Calculated properties

| Compound | System | Method | Remark | Result |
|---|---|---|---|---|
| interstitial O near the interface of Si2N2O on Si(001) | 0.3 Å into the Si from interface 2, bonded to 2 Si at charge 0, bonded to 2 Si at charge -2, Fermi level at the VBM of Si, against O2 molecules | HISS | one site in one model; not checked against measurements | E_f (q = 0) -3.70 eV |
| Ga_As defect near the Al2O3-on-In0.5Ga0.5As(110) interface | 3.1 Å into the In0.5Ga0.5As from interface 1, the upper (110) face of In0.5Ga0.5As against Al2O3, at a site bonded to 2 Ga + 2 In, Fermi level at the VBM of In0.5Ga0.5As, against α-Ga and grey As | DFT-r2SCAN | one site in one model; not checked against measurements | E_f (q = +2) 2.20 eV; E_f (q = +1) 2.02 eV; E_f (q = 0) 1.69 eV; E_f (q = -1) 2.30 eV; E_f (q = -2) 2.85 eV |